First-principles data

Q: What does HSE give for an aluminum vacancy in CuPt-ordered GaAlAs2 (remark: further charges may be stable)?
A: The transition level ε(−1/+1) measured from the VBM is 0.59 eV, the transition level ε(−1/+1) measured down from the CBM is 1.12 eV, the transition level ε(−2/−1) measured from the VBM is 0.89 eV, the transition level ε(−2/−1) measured down from the CBM is 0.82 eV, the transition level ε(−3/−2) measured from the VBM is 1.13 eV and the transition level ε(−3/−2) measured down from the CBM is 0.58 eV.

Task: estimate the r²SCAN result for La3Nb8O24 (20-1) [C2/m] (outermost layer a half-occupied layer of La2O2, subsurface 2 O).
Answer: isotropic surface stress f (tensile positive) -1.6 N/m

Task: estimate the r2SCAN with HSE06 band edges result for a strontium vacancy in Sr3Ga3SbSi2O14 [P321] (at the chemical potential limit most favorable to the defect).
Answer: defect formation energy at the valence band maximum (q = +1) 4.03 eV, defect formation energy at the valence band maximum (q = -1) 5.88 eV and defect formation energy at the valence band maximum (q = -2) 7.88 eV

Q: What does r2SCAN+rVV10 with HSE06 band edges give for fluorine at the tellurium position in BaAl2Te4 [P4/nbm]?
A: The ZPL for capture of a valence-band hole (initial charge state 0) is 1.80 eV, the Franck-Condon shift dFC for capture of a hole by a center of charge 0 is 0.97 eV, the average phonon energy ⟨ħω⟩ for hole trapping at a defect of charge 0 is 19 meV, the lower bound on the electron–phonon coupling strength (Huang–Rhys S) for hole capture at defect charge 0 is 51.4, the classical hole capture barrier (q = 0) is 0.18 eV and the emission peak energy for radiative hole capture in charge state 0 is 0.84 eV.

Task: estimate the r2SCAN+rVV10 with HSE06 band edges result for a hydrogen vacancy in C3H3InO6 [P6_3] (6c position, (x, y, z) = (0.2, 0.7, 0.79), μi fixed by equilibrium with the crystal's decomposition products).
Answer: formation energy (EF = Eg/2) 1.04 eV

Task: estimate the r²SCAN result for SrAu2Sn2 (001) [P4/nmm] (outermost layer Au, subsurface 2 Sn).
Answer: work function Φ 4.59 eV

Q: What does r²SCAN give for GdFe2Si2 (001) [I4/mmm] (outermost layer a half-occupied layer of Gd, subsurface Si)?
A: The specific surface energy is 2.02 J m⁻².

Task: estimate the r²SCAN result for InGaO3 [R-3].
Answer: calculated smallest direct gap 2.60 eV
In the lab, InGaO3 (β-Ga2O3 type, C2/m) shows a band gap of 3.3 eV (approximate).

Q: What does r²SCAN give for Pd5Te (001) [C2/m] (outermost layer Te, subsurface Pd)?
A: The work function Φ is 4.69 eV.

Task: estimate the HSE result for MgBr2 (0001) [P-3m1] (outermost layer Br, subsurface Mg, from the bulk band edges).
Answer: valence band maximum below the vacuum level 7.97 eV

Q: What does r²SCAN give for YNbO2(SeO3)2 (010) [Cmce] (outermost layer a half-occupied layer of O, subsurface O, from the bulk band edges)?
A: The valence band maximum below the vacuum level is 7.09 eV.

Task: estimate the r²SCAN result for NaMgAs (100) [P4/nmm] (outermost layer NaMgAs, subsurface NaMgAs).
Answer: out-of-plane displacement of outer sodium atoms (positive away from the slab centre) -0.30 Å, out-of-plane displacement of outer magnesium atoms (positive away from the slab centre) -0.04 Å and out-of-plane displacement of outer arsenic atoms (positive away from the slab centre) -0.06 Å

Task: estimate the r2SCAN+rVV10 with HSE06 band edges result for N vacancy in Li(NH3)BH4 [Pnma] (in equilibrium with the phases into which the crystal would decompose).
Answer: formation energy (EF = Eg/2) 1.60 eV

Task: estimate the r2SCAN+rVV10 result for C6H4KNO3 [P2_1/c].
Answer: monolayer thickness excluding van der Waals radii 12.01 Å, centre-to-centre layer separation in the crystal 11.85 Å and d_min (interlayer, atom to atom) 2.23 Å

Task: estimate the r2SCAN+rVV10 result for a chemically disordered alloy of CdMgTe (Cd content 11.4%) [F-43m].
Answer: E_f -0.97 eV atom⁻¹

Q: What does r2SCAN with HSE06 band edges give for an oxygen vacancy in SrY2O4 [Cmcm] (on the 4c site with fractional coordinates (0, 0.45, 0.25)) (remark: further charges may be stable)?
A: The photoluminescence linewidth at 300 K for recombination of a valence-band hole with the defect in charge state +1 is 0.54 eV.